DFT results

We ran PBEsol on Y₂FeRu₃ (R-3m, No. 166) and found that its electron-phonon resistivity at 300 K is 45.0 μΩ cm.

We ran r2SCAN+SOC on electron transport in cubic strontium fluoride (Fm-3m, No. 225) and found that its absolute Seebeck coefficient S(T = 900 K) at doping level N = 1e+18 cm⁻³ is -554 μV K⁻¹, its absolute Seebeck coefficient S(T = 900 K) at doping level N = 1e+19 cm⁻³ is -357 μV K⁻¹ and its absolute Seebeck coefficient S(T = 900 K) at doping level N = 1e+20 cm⁻³ is -172 μV K⁻¹.